harmonic transition-state theory on rev-vdW-DF2 run on CHC* → C2* + H* on the Sc/Si-terminated ScSi(010) surface (lattice constants c < a < b) (remark: this method missed its lab check on barriers) finished: log10 of the rate constant of the forward reaction in s⁻¹ at 200 °C = 5.2, log10 of the rate constant of the forward reaction in s⁻¹ at 300 °C = 6.5, log10 of the rate constant of the forward reaction in s⁻¹ at 400 °C = 7.5, log10 kb (s⁻¹ per site, unit coverages) at 300 °C = 4.3
transition-state theory on rev-vdW-DF2//r²SCAN+rVV10 run on otherwise Cl-terminated Si(001)-(2×1), reaction I* + H* → HI(g) (recombinative desorption) at the two atoms of one dimer (Si-I and Si-H), computational cell spanning 2.36 nm^2 (remark: r2SCAN+rVV10 missed its lab check on barriers; the products lie above the transition state; the saddle may be that of another motion) finished: lg(k/s⁻¹) for passage through the transition state at 400 °C = -2.4, lg(k/s⁻¹) for passage through the transition state at 600 °C = 1.4, lg(k/s⁻¹) for passage through the transition state at 800 °C = 3.7, lg(k/s⁻¹) for passage through the transition state at 1000 °C = 5.3
DFT (r2SCAN) run on interstitial oxygen in amorphous indium gallium zinc oxide (In:Ga:Zn = 2:1:2), site whose relaxed q = 0 state is a peroxy group, bonds in Å: first O to Zn 1.95 and In 2.14, second O to In 2.17 and 2.34 (remark: a learned potential made the glass; not checked against measurements, and a related check on crystals missed; a single hole may be bound too weakly; one site in one model) finished: U_eff = -0.39 eV
TASK run on an O vacancy with added F near the interface of Al2O3 on Ga-terminated GaAs(001), 0.1 Å into the amorphous Al2O3 from interface 1, the upper cation-terminated (001) face of GaAs against Al2O3 (remark: one site in one model; one charge is only metastable; the same calculation in HSE06 missed its lab check) finished: (+1/0) charge transition level above the VBM of GaAs = 1.83 eV
harmonic transition-state theory on optB88-vdW//rev-vdW-DF2 run on reaction Cu(P(CH3)3)(acac)* → Cu(acac)* + P(CH3)3* on Al-terminated θ-CuAl2(001) precovered with 5.5 C2H5 per nm², 1.83 nm² cell, acac: acetylacetonate (remark: the same calculation in rev-vdW-DF2 missed its lab check on clean surfaces' barriers; the surface itself rearranges; the layer rearranges into a higher form than its reference, and a lower one may exist; a lower path, on which other bonds change too, may exist; any barrier to entering the layer is left out; may be too fast, as any rise to the separated fragments isn't counted) finished: log10 of the reactive uptake coefficient at 300 °C, excluding site blocking by the layer = -6.0
HSE06 on r²SCAN geometries run on amorphous In-Ga-Zn-O (In:Ga:Zn = 1:4:1), O atom (bonded to 1 In and 2 Ga; 3.31 Å from the defect) at an O vacancy holding one H (charge +1; as H on metal; the missing O was bonded to 1 In, 1 Ga and 2 Zn; nearest metals Zn at 1.9 Å, Zn at 1.9 Å, In at 2.2 Å, Ga at 2.5 Å and Ga at 3.6 Å) (remark: such values missed their lab check; a learned potential made the glass) finished: ¹⁷O NMR quadrupolar coupling parameter C_Q = 5.30 MHz
RPBE//rev-vdW-DF2 run on AlBr2I at Al-terminated ZrAl3(110) (D0₂₃ phase) (remark: the same calculation in rev-vdW-DF2 missed its lab check on binding energies) finished: harmonic ΔG_ads at 200 °C, 10 Pa = -0.16 eV, harmonic ΔG_ads at 300 °C, 10 Pa = 0.11 eV, harmonic ΔG_ads at 400 °C, 10 Pa = 0.37 eV
r²SCAN+rVV10 run on AlN(10-10), with one NH2 on each top Al and one H on each top N, band of the N-C stretch of CH2 bonded to C and N (mixed with the N-C stretch of CH3 bonded to N; 2 modes per cell) at the reacting site after the step N-H* + Hf(NEtMe)4 → N-Hf(NEtMe)3* + HNEtMe, 0.9 nm² cell (remark: the product may have lower forms) finished: bond length averaged over the stretching bonds = 1.453 angstrom
HSE06 ΔSCF on r²SCAN+rVV10 geometries run on amorphous Si2N2O slab with 1.7 NH2/nm², 3.4 OH/nm² and 3.4 NH/nm² on its surface, C atom (bonded to 3 H and N; one of 8 alike) of intact adsorbed Hf(NMe2)4, coverage = 0.85/nm2 (remark: its lab check passed, but had no case like this; one small patch, and a learned potential made the glass; the surface is metastable, as it has a lower form) finished: binding energy Eb of the carbon 1s level with respect to the vacuum level of the surface without adsorbates (calibrated to one measured line) = 290.54 eV
r²SCAN-D4//ωB97X-D3(BJ) run on gas-phase abstraction Mo((CH3)3CN)2Cl2 + SiCl3 → Mo((CH3)3CN)2Cl + SiCl4 (remark: the same calculation in ωB97M-V missed its lab check on transition metals' reaction enthalpies) finished: 298 K reaction enthalpy = -21.1 kJ/mol
PBE0-D3(BJ)/SMD//B3LYP-D4 run on Si(GeH3)3-H cluster modelling SiGe, with its Si-H bond oxidized by CH3C(O)OOH + HF in aqueous solution, one-step oxidation mechanism, with 3 additional explicit waters, etchant as a preformed complex at 1 M (remark: this method missed its lab check; the change with temperature is unreliable; another saddle is lower in this method) finished: log10 of the Eyring rate constant per bond (s⁻¹) at 80 °C and 1 M preassociated etchant = -6.0
RPBE//r²SCAN+rVV10 run on 4H-SiC(0001), with one H on each top Si atom, etch step (*C)3Si• + XeF2(g) → (*C)3SiF + XeF(g) (the dangling bond taking F from XeF2), 0.98 nm² cell (remark: r2SCAN+rVV10 missed its lab check on barriers; no saddle was found; on the hexagonally stacked one of this polytype's two terraces; semilocal DFT tends to lower or remove radicals' barriers) finished: overall activation energy (maximum energy rise from any state to any later state, desorption included) = 0.00 eV
r²SCAN+rVV10//rev-vdW-DF2 run on reaction Ru(C2H5)Cp(CO)2* → Ru(C2H5)Cp(CO)* + CO* on Ru(0001) precovered with 7.5 CO per nm², periodic surface cell of 1.59 square nanometres (remark: the same calculation in rev-vdW-DF2 missed its lab check on clean surfaces' barriers) finished: barrier height from the adsorbed reactant to the transition state = 0.32 eV, transition-state energy referenced to the vapour-phase reactant = -2.61 eV, ETS(covered) − ETS(clean), both relative to the gas phase = 0.56 eV
binary-encounter-Bethe (BEB) theory on G0W0 levels//ωB97X-D3(BJ) run on gaseous PI3, name: phosphorus triiodide (remark: not checked against measurements) finished: electron-impact total ionization cross section (TICS) at 10 eV = 0.414 Å², electron-impact total ionization cross section (TICS) at 12 eV = 2.68 Å², electron-impact total ionization cross section (TICS) at 15 eV = 6.74 Å², electron-impact total ionization cross section (TICS) at 20 eV = 12.0 Å², electron-impact total ionization cross section (TICS) at 30 eV = 17.8 Å², electron-impact total ionization cross section (TICS) at 50 eV = 20.6 Å²
G0W0@ωB97X-D3(BJ)//ωB97X-D3(BJ) run on gaseous NiCl2(SMe2), name: dichloro(dimethyl sulfide)nickel (remark: not checked against measurements) finished: binding energy of occupied level 19, counted from the highest, with levels of like energy grouped = 13.9 eV, binding energy of occupied level 20, counted from the highest, with levels of like energy grouped = 14.0 eV, binding energy of occupied level 21, counted from the highest, with levels of like energy grouped = 14.6 eV, binding energy of occupied level 22, counted from the highest, with levels of like energy grouped = 14.8 eV, binding energy of occupied level 23, counted from the highest, with levels of like energy grouped = 15.4 eV, binding energy of occupied level 24, counted from the highest, with levels of like energy grouped = 15.5 eV
PBEsol + defect scattering theory run on intermetallic Ni2Al3 (space group P-3m1), O_{i}–v_{Al} pair, one Al removed from the 2d site (remark: not checked against measurements; only metastable, as the same atoms are lower as a pair) finished: average residual resistivity per at.% over crystal directions, dilute limit = 28.9 μΩ cm per at.%